| formula | system | method | remark | bond strength (BDE, 0 K) [eV] |
|---|---|---|---|---|
| gas-phase dissociation SiMeCl2 → SiCl2 + CH3 | - | r2SCAN-D4//ωB97X-D3(BJ) | not checked against measurements | 2.13 |
| unimolecular decomposition of TeCl2(g) to TeCl(g) and Cl(g) | - | PBE0-D3(BJ)//ωB97X-D3(BJ) | not checked against measurements | 2.56 |
| unimolecular decomposition of IrH(PF3)2(g) to Ir(PF3)2(g) and H(g) | - | B2GP-PLYP-D3(BJ)//ωB97X-D3(BJ) | not checked against measurements | 3.13 |
| unimolecular decomposition of ReBr5(g) to ReBr4(g) and Br(g) | - | ωB97M-V//ωB97X-D3(BJ) | not checked against measurements; far from the other functionals | 1.82 |
| unimolecular decomposition of MgCl(SH)(g) to Mg(SH)(g) and Cl(g) | - | PBE0-D3(BJ)//ωB97X-D3(BJ) | not checked against measurements | 4.63 |
| gas-phase dissociation AcOnBu → CH3C(O)OCH2 + nPr | parent molecule: butyl acetate | r2SCAN-D4//ωB97X-D3(BJ) | not checked against measurements; a structure keeps a stray imaginary mode | 3.35 |
| the gas-phase dissociation TaClBr → TaCl + Br | - | ωB97M-V//ωB97X-D3(BJ) | not checked against measurements; includes a large, rough spin-orbit shift; a ground state's spin is unsure | 4.16 |
| unimolecular decomposition of HfCl(NH2)3(g) to Hf(NH2)3(g) and Cl(g) | - | ωB97M-V//ωB97X-D3(BJ) | not checked against measurements | 5.55 |
| the gas-phase dissociation Ru(CO)(NH3) → Ru(CO) + NH3 | - | B2GP-PLYP-D3(BJ)//ωB97X-D3(BJ) | not checked against measurements | 1.28 |
| removal of one fluorine atom from a free CF3CF=CHF molecule to leave CF3CFCH | parent molecule: (Z)-1,2,3,3,3-pentafluoropropene | CCSD(T)//ωB97X-D3(BJ) | not checked against measurements | 5.19 |
| gas-phase dissociation AlCl(OSiMe3) → AlCl + OSiMe3 | - | ωB97M-V//ωB97X-D3(BJ) | not checked against measurements | 3.47 |
| the gas-phase dissociation InI2 → InI + I | - | r2SCAN-D4//ωB97X-D3(BJ) | not checked against measurements | 1.18 |